{"compound": "vanadium ditelluride", "space_group": "C2/m", "method": "r2SCAN+rVV10", "remark": "has imaginary modes; without LO-TO splitting", "highest zone-center phonon frequency [cm⁻¹]": 275}